Relaxed structures from a DFT study of Ca on Ga's site next to Si on Ga's site in GaN (P63mc)

They can include metastable forms and reference structures, such as a clean host or a free molecule. Learned potentials proposed many of the starting structures, and made any amorphous part.

A periodic cell (CaGa148N150Si), relaxed in HSEsol:
300
Lattice="15.8109 0 0 -7.9054 13.6926 0 0 0 15.4283" pbc="T T T"
Ga 0.019 1.822 0.001
Ga 9.489 1.83 0.001
Ga 11.022 4.521 0.001
Ga 4.763 4.566 0.003
Ga 7.889 4.566 0.004
Ga 6.33 7.303 0
Ga 4.749 10.029 0.001
Ga 7.9 10.044 -0.001
Ga -4.758 10.061 0.005
Ga 1.599 10.064 0.003
Ga -6.325 12.767 0.008
Ga -3.166 12.781 -0.001
Ga -0.001 12.778 0.002
Ga 3.173 12.752 0.015
Ga 6.301 12.783 0.005
N 12.633 1.814 1.77
N -0.005 1.823 1.937
N 3.157 1.825 1.935
N 6.324 1.825 1.937
N 9.486 1.824 1.935
N 1.588 4.564 1.94
N 4.749 4.565 1.943
N 7.903 4.564 1.942
N 11.063 4.557 1.937
N -3.163 7.31 1.94
N 0.003 7.31 1.939
N 3.165 7.303 1.939
N 6.327 7.303 1.939
N 9.49 7.3 1.937
N -4.749 10.046 1.944
N -1.581 10.043 1.937
N 1.587 10.047 1.943
N 4.746 10.038 1.94
N 7.903 10.042 1.938
N -6.328 12.776 1.945
N -3.165 12.78 1.939
N 0 12.779 1.94
N 3.163 12.772 1.945
N 6.318 12.78 1.937
N -1.58 4.564 2.142
Ga 14.227 0.916 2.542
Ga 1.579 0.911 2.571
Ga 4.739 0.913 2.567
Ga 7.9 0.91 2.571
Ga 11.059 0.905 2.551
Ga 0.006 3.656 2.6
Ga 3.164 3.653 2.571
Ga 6.323 3.65 2.575
Ga 9.481 3.653 2.576
Ga 12.648 3.656 2.577
Ga -1.579 6.398 2.6
Ga 1.578 6.389 2.568
Ga 4.744 6.39 2.571
Ga 7.908 6.39 2.572
Ga 11.075 6.39 2.568
Ga -3.164 9.131 2.572
Ga 0.001 9.13 2.571
Ga 3.163 9.125 2.572
Ga 6.326 9.125 2.573
Ga 9.486 9.127 2.57
Ga -4.744 11.868 2.576
Ga -1.585 11.866 2.57
Ga 1.576 11.864 2.579
Ga 4.743 11.857 2.577
Ga 7.905 11.865 2.572
N 1.578 0.909 4.51
N 4.742 0.913 4.508
N 7.906 0.912 4.508
N 11.074 0.914 4.486
N 14.215 0.919 4.483
N 0.019 3.64 4.542
N 6.325 3.649 4.513
N 9.482 3.65 4.511
N 12.627 3.626 4.517
N 3.166 3.651 4.512
N -1.582 6.411 4.543
N 1.58 6.389 4.513
N 4.745 6.39 4.51
N 7.906 6.389 4.51
N 11.069 6.386 4.511
N -3.166 9.133 4.513
N 0.002 9.134 4.512
N 3.163 9.129 4.511
N 6.324 9.128 4.511
N 9.484 9.128 4.509
N -4.745 11.869 4.514
N -1.582 11.869 4.509
N 1.58 11.87 4.514
N 4.743 11.864 4.51
N 7.902 11.868 4.509
Ga -0.002 1.822 5.145
Ga 3.16 1.826 5.141
Ga 6.323 1.824 5.143
Ga 9.487 1.825 5.135
Ga -1.583 4.562 5.11
Ga 4.744 4.564 5.142
Ga 7.903 4.564 5.144
Ga 11.063 4.561 5.146
Ga 3.162 7.301 5.139
Ga 6.325 7.302 5.143
Ga 9.488 7.301 5.14
Ga -4.746 10.042 5.142
Ga -1.582 10.042 5.141
Ga 1.582 10.042 5.143
Ga 4.743 10.038 5.145
Ga 7.904 10.041 5.144
Ga -6.326 12.779 5.143
Ga -3.163 12.781 5.142
Ga -0.003 12.78 5.144
Ga 3.162 12.779 5.136
Ga 6.321 12.783 5.133
Ga 12.643 1.82 5.156
Ga 1.587 4.564 5.153
Ga -3.165 7.308 5.153
Ga 0.002 7.308 5.152
N -0.005 1.821 7.084
N 3.161 1.824 7.08
N 6.324 1.824 7.082
N 9.486 1.823 7.075
N 12.646 1.822 7.09
N -1.585 4.562 7.068
N 1.582 4.563 7.092
N 4.744 4.564 7.081
N 7.906 4.563 7.083
N 11.065 4.562 7.085
N -3.166 7.304 7.092
N 0.001 7.305 7.091
N 3.165 7.304 7.078
N 6.325 7.303 7.082
N 9.484 7.303 7.079
N -4.747 10.042 7.081
N -1.582 10.044 7.079
N 1.583 10.043 7.081
N 4.744 10.042 7.084
N 7.904 10.042 7.082
N -6.327 12.779 7.082
N -3.163 12.78 7.082
N -0.001 12.78 7.083
N 3.162 12.78 7.075
N 6.322 12.779 7.073
Ga 1.58 0.912 7.712
Ga 4.741 0.913 7.715
Ga 7.905 0.913 7.715
Ga 11.062 0.909 7.713
Ga 14.23 0.907 7.712
Ga 3.164 3.649 7.713
Ga 9.486 3.648 7.714
Ga -0.009 3.653 7.713
Ga 6.323 3.65 7.713
Ga 12.653 3.656 7.714
Ga -1.582 6.383 7.712
Ga 1.585 6.392 7.711
Ga 4.743 6.39 7.713
Ga 7.906 6.39 7.714
Ga 11.063 6.389 7.713
Ga -3.163 9.132 7.712
Ga -0.001 9.132 7.712
Ga 3.162 9.127 7.713
Ga 6.325 9.127 7.715
Ga 9.486 9.128 7.713
Ga -4.745 11.867 7.712
Ga -1.583 11.867 7.714
Ga 1.581 11.867 7.712
Ga 4.743 11.868 7.712
Ga 7.903 11.867 7.713
N 11.06 0.908 9.649
N 14.228 0.905 9.645
N 3.166 3.648 9.648
N 1.587 6.393 9.643
N 11.061 6.387 9.649
N -3.164 9.135 9.647
N -0.001 9.136 9.647
N 1.58 0.912 9.651
N 4.742 0.913 9.654
N 7.906 0.913 9.656
N 6.324 3.649 9.652
N 9.485 3.645 9.655
N -0.009 3.652 9.663
N 12.651 3.653 9.659
N -1.582 6.383 9.66
N 4.744 6.39 9.651
N 7.906 6.389 9.653
N 3.163 9.129 9.652
N 6.325 9.128 9.654
N 9.485 9.128 9.653
N -4.746 11.868 9.651
N -1.583 11.868 9.653
N 1.582 11.869 9.653
N 4.743 11.868 9.656
N 7.901 11.867 9.655
Ga -0.004 1.819 10.278
Ga 3.159 1.826 10.287
Ga 6.322 1.825 10.285
Ga 9.486 1.822 10.291
Ga 12.646 1.818 10.257
Ga -1.585 4.565 10.323
Ga 1.587 4.569 10.27
Ga 4.743 4.564 10.283
Ga 7.903 4.564 10.282
Ga 11.064 4.565 10.281
Ga -3.169 7.308 10.27
Ga 0.007 7.307 10.269
Ga 3.164 7.302 10.285
Ga 6.324 7.301 10.285
Ga 9.486 7.302 10.288
Ga -4.745 10.043 10.283
Ga -1.582 10.041 10.286
Ga 1.581 10.041 10.283
Ga 4.743 10.039 10.283
Ga 7.905 10.041 10.286
Ga -6.326 12.78 10.283
Ga -3.165 12.78 10.285
Ga -0.002 12.778 10.284
Ga 3.161 12.779 10.287
Ga 6.323 12.78 10.291
N -0.014 1.8 12.214
N 3.155 1.825 12.227
N 6.325 1.824 12.226
N 9.495 1.818 12.241
N 12.64 1.801 12.186
N 1.6 4.574 12.196
N 4.748 4.565 12.22
N 7.902 4.563 12.22
N 11.058 4.561 12.221
N -3.183 7.319 12.195
N 0.022 7.318 12.194
N 3.168 7.305 12.224
N 6.327 7.302 12.224
N 9.487 7.301 12.228
N -4.75 10.047 12.22
N -1.582 10.042 12.224
N 1.587 10.047 12.221
N 4.745 10.04 12.223
N 7.904 10.043 12.227
N -6.328 12.777 12.221
N -3.165 12.78 12.224
N -0.001 12.779 12.224
N 3.162 12.781 12.234
N 6.32 12.785 12.24
N -1.595 4.561 12.297
Ga 14.209 0.922 12.849
Ga 0.047 3.631 12.842
Ga 12.608 3.604 12.842
Ga -1.58 6.455 12.837
Ga 1.575 0.907 12.859
Ga 4.739 0.913 12.857
Ga 7.903 0.908 12.857
Ga 11.078 0.908 12.855
Ga 3.166 3.655 12.858
Ga 6.323 3.651 12.856
Ga 9.476 3.652 12.856
Ga 1.581 6.391 12.852
Ga 4.745 6.389 12.857
Ga 7.906 6.388 12.856
Ga 11.075 6.388 12.853
Ga -3.168 9.135 12.858
Ga 0.005 9.134 12.858
Ga 3.162 9.127 12.856
Ga 6.325 9.126 12.854
Ga 9.488 9.129 12.856
Ga -4.747 11.868 12.856
Ga -1.585 11.866 12.857
Ga 1.578 11.866 12.856
Ga 4.742 11.858 12.856
Ga 7.906 11.868 12.856
N 0.221 3.53 14.712
N -1.577 6.674 14.704
N 1.574 0.872 14.797
N 4.744 0.912 14.796
N 7.923 0.91 14.797
N 11.156 0.91 14.847
N 14.081 0.985 14.841
N 12.419 3.366 14.76
N 3.216 3.649 14.793
N 6.33 3.647 14.793
N 9.442 3.642 14.792
N 1.583 6.393 14.794
N 4.751 6.393 14.797
N 7.91 6.389 14.796
N 11.09 6.358 14.798
N 3.168 9.132 14.796
N 6.328 9.127 14.793
N 9.482 9.128 14.798
N -3.192 9.185 14.793
N 0.031 9.192 14.793
N -4.751 11.875 14.794
N -1.581 11.879 14.795
N 1.593 11.891 14.795
N 4.744 11.856 14.796
N 7.885 11.885 14.799
Ca -1.598 4.578 15.345
Ga 3.154 1.826 15.419
Ga 6.326 1.825 15.425
Si 12.587 1.791 15.406
Ga 1.628 4.551 15.42
Ga 3.163 7.302 15.426
Ga 9.498 7.293 15.425
Ga -3.162 7.362 15.422
Ga 0.013 7.362 15.418
Ga -1.581 10.048 15.421
